Crystal, System, Functional, Remark, ε⊥(0) relative to c at fixed strain, Clamped static relative permittivity along the c axis
hexagonal wurtzite Al0.67Sc0.33N with a cation-site Ca fraction of 8.33% and an anion-site O fraction of 8.33%, "stress-free, one quasi-random Al28Sc16Ca4N44O4 cell", r2SCAN meta-GGA, -, 9.72, 13.01
wurtzite GaN with La on 16.7% of the cation sites, "(0001) film at -2% biaxial strain, one quasi-random Ga40La8N48 cell", DFT (PBEsol), not checked against measurements, 13.09, 15.02
"zinc- and zirconium-codoped wurtzite AlN, with 16.7% and 16.7% of cation sites occupied, respectively", "stress-free, one quasi-random Al32Zn8Zr8N48 cell", HSE06 hybrid DFT, -, 9.87, 13.75
"beryllium- and germanium-codoped wurtzite GaN, with 8.33% and 8.33% of cation sites occupied, respectively", "stress-free, one quasi-random Ga40Be4Ge4N48 cell", HSE06 hybrid DFT, not checked against measurements, 9.49, 10.69
wurtzite-structure AlN with 33.3% of its cation sites occupied by Yb, "stress-free, one quasi-random Al32Yb16N48 cell", DFT-LDA, -, 9.77, 12.93
hexagonal wurtzite Al0.75Sc0.25N with a cation-site Mg fraction of 4.17% and an anion-site O fraction of 4.17%, "stress-free, one quasi-random Al34Sc12Mg2N46O2 cell", r2SCAN meta-GGA, -, 9.06, 12.16
wurtzite AlN with Zn on 8.33% of the cation sites and Hf on 8.33% of the cation sites, "(0001) film at +1% biaxial strain, one quasi-random Al40Zn4Hf4N48 cell", r2SCAN meta-GGA, not checked against measurements, 8.75, 11.69
"wurtzite AlN:Mg,Zr (12.5 cation% Mg, 12.5 cation% Zr, dopants filling adjacent basal cation planes sequentially)", "stress-free, Al36Mg6Zr6N48 cell", r2SCAN meta-GGA, -, 9.20, 10.08